Computed values

ordered In0.25Ga0.75As in Amm2, no. 38 by DFT (PBEsol) -> mixing energy relative to InAs and GaAs in the P42/mnm structure 17.27 meV/atom
In3GaAs4 in Amm2 by r2SCAN meta-GGA -> mixing energy relative to InAs and GaAs in the P42/mnm structure 18.15 meV/atom
ordered In0.5Ga0.5As in Cmmm, no. 65 by HSE12s+SOC (remark: doubtful: it includes the strain energy of another functional's geometry) -> mixing energy relative to InAs and GaAs in the P42/mnm structure 13.97 meV/atom